Computed values

According to r²SCAN+rVV10, C₁₄H₁₈Br₄GeN₂ (C2/m) has an average Bader volume per N atom of 12.4 Å3, an average Bader volume per H atom of 6.4 Å3, an average Bader volume per Ge atom of 9.8 Å3, an average Bader volume per C atom of 10.0 Å3 and an average Bader volume per Br atom of 35.6 Å3.